Calculated properties

With r²SCAN+D4, we obtain for CdBiO2I (P21/m) a calculated monolayer E_g,dir − E_g of 0.00 eV, a single-layer E_vac − E_VBM (E_vac − E_F for a metal) of 6.04 eV, a work function difference ΔΦ between the two faces of a free-standing layer of 0.00 eV, a calculated bulk-to-monolayer band-gap widening of -0.18 eV and an areal magnetization of an isolated monolayer of 0 μB per nm².